Formula & Space group & Functional & Remark & Energy of mixing from Ta3MnRu2 and Mo3MnRu2 in the P4/mmm structure [meV/atom] \\
\hline
tetragonal Ta$_{2}$MoMnRu$_{2}$ & I4mm & r2SCAN+rVV10 & doubtful: it includes the strain energy of another functional's geometry & 55.59 \\